Simulation summary

formula  space group  system  theory  Os quadrupole coupling constant [mm/s]  V$_{zz}$ at the Os nucleus [×10²¹ V/m²]  quadrupole asymmetry parameter for osmium
cubic Laves phase Os$_{2}$Np  -  189Os Mössbauer parameters  r²SCAN  -17.89  -25.1  0.00
Rb4OsO4  I4/m  189Os Mössbauer spectrum  r²SCAN  21.31  29.9  0.00
OsUCd$_{2}$O$_{8}$  Cmmm, #65  189Os Mössbauer parameters  r²SCAN  4.80  6.74  0.51
OsRuEuP$_{2}$  I$\bar{4}$m2, #119  189Os Mössbauer parameters  r²SCAN  13.23  18.6  0.00